DFT results

Within HSE06+SOC, holes in CdSiN2 (Pna21) is found to have a thermoelectric power at 900 K and a carrier density of 1e+18 cm⁻³ of 751 μV K⁻¹, a thermoelectric power at 900 K and a carrier density of 1e+19 cm⁻³ of 553 μV K⁻¹, a thermoelectric power at 900 K and a carrier density of 1e+20 cm⁻³ of 356 μV K⁻¹ and a thermoelectric power at 900 K and a carrier density of 1e+21 cm⁻³ of 171 μV K⁻¹.
Within HSE06+SOC, conduction electrons in Ag₂CdSiTe₃Se (Cm) is found to have a thermoelectric power at 900 K and a carrier density of 1e+18 cm⁻³ of -415 μV K⁻¹, a thermoelectric power at 900 K and a carrier density of 1e+19 cm⁻³ of -237 μV K⁻¹ and a thermoelectric power at 900 K and a carrier density of 1e+20 cm⁻³ of -129 μV K⁻¹.
Holes in LiHoGe (P-62m) was studied in r²SCAN+SOC (remark: The undoped crystal's own electrons and holes change the coefficient by 10 μV/K or more up to 10²⁰ per cm³ at 300 K, up to 10²⁰ at 600 K and up to 10²¹ at 900 K, and the second set's often at heavier doping and lower temperature too. Those values, of which some even have their sign reversed, hang on the overlap, and on giving electrons and holes the same relaxation time. r2SCAN can close a real gap. In the DFT code and without spin-orbit coupling, HSE06 gives these bands no gap), where its thermoelectric power at 900 K and a carrier density of 1e+18 cm⁻³ equals -26 μV K⁻¹, its thermoelectric power at 900 K and a carrier density of 1e+19 cm⁻³ equals -23 μV K⁻¹, its thermoelectric power at 900 K and a carrier density of 1e+20 cm⁻³ equals 2 μV K⁻¹ and its thermoelectric power at 900 K and a carrier density of 1e+21 cm⁻³ equals 87 μV K⁻¹.
Within r²SCAN+SOC, hole-type charge carriers in orthorhombic cesium tetrahydroaluminate (remark: The holes are so heavy that they may hop rather than move in bands, which the calculation assumes) is found to have a thermoelectric power at 900 K and a carrier density of 1e+18 cm⁻³ of 859 μV K⁻¹, a thermoelectric power at 900 K and a carrier density of 1e+19 cm⁻³ of 661 μV K⁻¹, a thermoelectric power at 900 K and a carrier density of 1e+20 cm⁻³ of 462 μV K⁻¹ and a thermoelectric power at 900 K and a carrier density of 1e+21 cm⁻³ of 263 μV K⁻¹.
Within HSE06+SOC, conduction electrons in K₂Ba₃Cu₂Sb₂S₁₀ (C2/m) is found to have a thermoelectric power at 900 K and a carrier density of 1e+18 cm⁻³ of -680 μV K⁻¹, a thermoelectric power at 900 K and a carrier density of 1e+19 cm⁻³ of -482 μV K⁻¹, a thermoelectric power at 900 K and a carrier density of 1e+20 cm⁻³ of -286 μV K⁻¹ and a thermoelectric power at 900 K and a carrier density of 1e+21 cm⁻³ of -107 μV K⁻¹.
Hole-type charge carriers in Sc₃GaO₆ (Cmc2₁) was studied in HSE06+SOC, where its thermoelectric power at 900 K and a carrier density of 1e+18 cm⁻³ equals 794 μV K⁻¹, its thermoelectric power at 900 K and a carrier density of 1e+19 cm⁻³ equals 596 μV K⁻¹, its thermoelectric power at 900 K and a carrier density of 1e+20 cm⁻³ equals 400 μV K⁻¹ and its thermoelectric power at 900 K and a carrier density of 1e+21 cm⁻³ equals 219 μV K⁻¹.
Conduction electrons in BaGaF₅ (P2₁2₁2₁) was studied in r²SCAN+SOC, where its thermoelectric power at 900 K and a carrier density of 1e+18 cm⁻³ equals -567 μV K⁻¹, its thermoelectric power at 900 K and a carrier density of 1e+19 cm⁻³ equals -370 μV K⁻¹ and its thermoelectric power at 900 K and a carrier density of 1e+20 cm⁻³ equals -182 μV K⁻¹.
Hole-type charge carriers in BaYAgSe₃ (Cmcm) was studied in r²SCAN+SOC, where its thermoelectric power at 900 K and a carrier density of 1e+18 cm⁻³ equals 636 μV K⁻¹, its thermoelectric power at 900 K and a carrier density of 1e+19 cm⁻³ equals 440 μV K⁻¹, its thermoelectric power at 900 K and a carrier density of 1e+20 cm⁻³ equals 253 μV K⁻¹ and its thermoelectric power at 900 K and a carrier density of 1e+21 cm⁻³ equals 104 μV K⁻¹.
Within HSE06+SOC, hole-type charge carriers in Ca₂HfTiO₆ (P2₁/c) is found to have a thermoelectric power at 900 K and a carrier density of 1e+18 cm⁻³ of 865 μV K⁻¹, a thermoelectric power at 900 K and a carrier density of 1e+19 cm⁻³ of 667 μV K⁻¹, a thermoelectric power at 900 K and a carrier density of 1e+20 cm⁻³ of 470 μV K⁻¹ and a thermoelectric power at 900 K and a carrier density of 1e+21 cm⁻³ of 282 μV K⁻¹.
Within r²SCAN+SOC, conduction electrons in Cu₂GaAlS₄ (I4̄) is found to have a thermoelectric power at 900 K and a carrier density of 1e+18 cm⁻³ of -466 μV K⁻¹, a thermoelectric power at 900 K and a carrier density of 1e+19 cm⁻³ of -275 μV K⁻¹ and a thermoelectric power at 900 K and a carrier density of 1e+20 cm⁻³ of -134 μV K⁻¹.
Conduction electrons in cesium cadmium nitrite (R3) was studied in HSE06+SOC (remark: The electrons are so heavy that they may hop rather than move in bands, which the calculation assumes), where its thermoelectric power at 900 K and a carrier density of 1e+18 cm⁻³ equals -897 μV K⁻¹, its thermoelectric power at 900 K and a carrier density of 1e+19 cm⁻³ equals -698 μV K⁻¹, its thermoelectric power at 900 K and a carrier density of 1e+20 cm⁻³ equals -500 μV K⁻¹ and its thermoelectric power at 900 K and a carrier density of 1e+21 cm⁻³ equals -300 μV K⁻¹.
Within HSE06+SOC, conduction electrons in Ge₇Si₂₅ (P1) is found to have a thermoelectric power at 900 K and a carrier density of 1e+18 cm⁻³ of -614 μV K⁻¹, a thermoelectric power at 900 K and a carrier density of 1e+19 cm⁻³ of -447 μV K⁻¹, a thermoelectric power at 900 K and a carrier density of 1e+20 cm⁻³ of -255 μV K⁻¹ and a thermoelectric power at 900 K and a carrier density of 1e+21 cm⁻³ of -98 μV K⁻¹.
Within r²SCAN+SOC, conduction electrons in YInSeS (P6̄m2) (remark: The undoped crystal's own electrons and holes change the coefficient by 10 μV/K or more up to 10¹⁸ per cm³ at 900 K, and the second set's often at heavier doping and lower temperature too. Those values hang on the gap, and on giving electrons and holes the same relaxation time. r2SCAN usually makes a gap too narrow. HSE06 gives these bands a gap of 1.16 eV) is found to have a thermoelectric power at 900 K and a carrier density of 1e+18 cm⁻³ of -507 μV K⁻¹, a thermoelectric power at 900 K and a carrier density of 1e+19 cm⁻³ of -521 μV K⁻¹, a thermoelectric power at 900 K and a carrier density of 1e+20 cm⁻³ of -334 μV K⁻¹ and a thermoelectric power at 900 K and a carrier density of 1e+21 cm⁻³ of -171 μV K⁻¹.
Holes in ZnWO4 (P21/c) was studied in HSE06+SOC, where its thermoelectric power at 900 K and a carrier density of 1e+18 cm⁻³ equals 655 μV K⁻¹, its thermoelectric power at 900 K and a carrier density of 1e+19 cm⁻³ equals 458 μV K⁻¹, its thermoelectric power at 900 K and a carrier density of 1e+20 cm⁻³ equals 271 μV K⁻¹ and its thermoelectric power at 900 K and a carrier density of 1e+21 cm⁻³ equals 135 μV K⁻¹.
Conduction electrons in brannerite-type zinc metavanadate (C2/m) was studied in r²SCAN+SOC, where its thermoelectric power at 900 K and a carrier density of 1e+18 cm⁻³ equals -892 μV K⁻¹, its thermoelectric power at 900 K and a carrier density of 1e+19 cm⁻³ equals -694 μV K⁻¹, its thermoelectric power at 900 K and a carrier density of 1e+20 cm⁻³ equals -496 μV K⁻¹ and its thermoelectric power at 900 K and a carrier density of 1e+21 cm⁻³ equals -297 μV K⁻¹.
Hole-type charge carriers in CaZrGeO₅ (P1̄) was studied in r²SCAN+SOC, where its thermoelectric power at 900 K and a carrier density of 1e+18 cm⁻³ equals 822 μV K⁻¹, its thermoelectric power at 900 K and a carrier density of 1e+19 cm⁻³ equals 623 μV K⁻¹, its thermoelectric power at 900 K and a carrier density of 1e+20 cm⁻³ equals 425 μV K⁻¹ and its thermoelectric power at 900 K and a carrier density of 1e+21 cm⁻³ equals 226 μV K⁻¹.
Within HSE06+SOC, conduction electrons in β-mercuric sulfide (F4̄3m) is found to have a thermoelectric power at 900 K and a carrier density of 1e+18 cm⁻³ of -156 μV K⁻¹ and a thermoelectric power at 900 K and a carrier density of 1e+19 cm⁻³ of -126 μV K⁻¹.
Conduction electrons in ZnInGaTeSe₃ (P1) was studied in r²SCAN+SOC, where its thermoelectric power at 900 K and a carrier density of 1e+18 cm⁻³ equals -441 μV K⁻¹, its thermoelectric power at 900 K and a carrier density of 1e+19 cm⁻³ equals -255 μV K⁻¹ and its thermoelectric power at 900 K and a carrier density of 1e+20 cm⁻³ equals -127 μV K⁻¹.
Within r²SCAN+SOC, hole-type charge carriers in stannous oxalate (C2/c) is found to have a thermoelectric power at 900 K and a carrier density of 1e+18 cm⁻³ of 805 μV K⁻¹, a thermoelectric power at 900 K and a carrier density of 1e+19 cm⁻³ of 607 μV K⁻¹, a thermoelectric power at 900 K and a carrier density of 1e+20 cm⁻³ of 408 μV K⁻¹ and a thermoelectric power at 900 K and a carrier density of 1e+21 cm⁻³ of 207 μV K⁻¹.
Within HSE06+SOC, conduction electrons in TiRuIrIn (F4̄3m) is found to have a thermoelectric power at 900 K and a carrier density of 1e+18 cm⁻³ of 60 μV K⁻¹, a thermoelectric power at 900 K and a carrier density of 1e+19 cm⁻³ of 38 μV K⁻¹, a thermoelectric power at 900 K and a carrier density of 1e+20 cm⁻³ of -167 μV K⁻¹ and a thermoelectric power at 900 K and a carrier density of 1e+21 cm⁻³ of -182 μV K⁻¹.
Electrons in SrIrP (P213) was studied in HSE06+SOC, where its thermoelectric power at 900 K and a carrier density of 1e+18 cm⁻³ equals 11 μV K⁻¹, its thermoelectric power at 900 K and a carrier density of 1e+19 cm⁻³ equals 11 μV K⁻¹, its thermoelectric power at 900 K and a carrier density of 1e+20 cm⁻³ equals 11 μV K⁻¹ and its thermoelectric power at 900 K and a carrier density of 1e+21 cm⁻³ equals 8 μV K⁻¹.
Within HSE06+SOC, conduction electrons in Li₅TaO₅ (C2/c) is found to have a thermoelectric power at 900 K and a carrier density of 1e+18 cm⁻³ of -602 μV K⁻¹, a thermoelectric power at 900 K and a carrier density of 1e+19 cm⁻³ of -405 μV K⁻¹, a thermoelectric power at 900 K and a carrier density of 1e+20 cm⁻³ of -214 μV K⁻¹ and a thermoelectric power at 900 K and a carrier density of 1e+21 cm⁻³ of -71 μV K⁻¹.
Within HSE06+SOC, hole-type charge carriers in SrTaF₇ (P2₁/m) (remark: The holes are so heavy that they may hop rather than move in bands, which the calculation assumes) is found to have a thermoelectric power at 900 K and a carrier density of 1e+18 cm⁻³ of 857 μV K⁻¹, a thermoelectric power at 900 K and a carrier density of 1e+19 cm⁻³ of 659 μV K⁻¹, a thermoelectric power at 900 K and a carrier density of 1e+20 cm⁻³ of 461 μV K⁻¹ and a thermoelectric power at 900 K and a carrier density of 1e+21 cm⁻³ of 265 μV K⁻¹.
Within r²SCAN+SOC, electrons in SrCaSn (Pnma) (remark: The undoped crystal's own electrons and holes change the coefficient by 10 μV/K or more up to 10¹⁸ per cm³ at 600 K and up to 10¹⁹ at 900 K, and the second set's often at heavier doping and lower temperature too. Those values hang on the gap, and on giving electrons and holes the same relaxation time. r2SCAN usually makes a gap too narrow. HSE06 gives these bands a gap of 0.64 eV) is found to have a thermoelectric power at 900 K and a carrier density of 1e+18 cm⁻³ of -276 μV K⁻¹, a thermoelectric power at 900 K and a carrier density of 1e+19 cm⁻³ of -364 μV K⁻¹, a thermoelectric power at 900 K and a carrier density of 1e+20 cm⁻³ of -229 μV K⁻¹ and a thermoelectric power at 900 K and a carrier density of 1e+21 cm⁻³ of -112 μV K⁻¹.